[r2SCAN on r2SCAN+rVV10 geometries] substrate-free ZrO2 film with a thickness of 8 cation layers, cut parallel to the (001) plane of the polar Pca21 crystal, polar axis c, with 1 × (OH⁻ added on the positive face and H⁺ added on the negative face) per 27 Å² cell (remark: not checked against measurements; rough, as the bare film leaves this phase): adsorption energy ΔE_ads of H2O on the bare slab, normalized per pair of surface charges added (negative if stabilizing) = -0.492 eV
[PBEsol on r2SCAN+rVV10 geometries] substrate-free HfO2 film with a thickness of 6 cation layers, cut parallel to the (101) plane of the polar Pca21 crystal, polar axis c, with 1 × (OH⁻ added on the positive face and H⁺ added on the negative face) per 36 Å² cell (remark: not checked against measurements; the bare film is only metastable): adsorption energy ΔE_ads of H2O on the bare slab, normalized per pair of surface charges added (negative if stabilizing) = -3.175 eV
[r2SCAN on r2SCAN+rVV10 geometries] substrate-free Hf0.5Zr0.5O2 film with a thickness of 4 cation layers, cut parallel to the (101) plane of the polar Pca21 crystal, polar axis c, Hf and Zr in alternate planes, with 1 × (F⁻ added on the positive face and O replaced by F on the negative face) per 37 Å² cell (remark: not checked against measurements; the bare film is only metastable): ΔE_rxn per surface charge pair for bare slab + HF → modified slab + H2O = -3.722 eV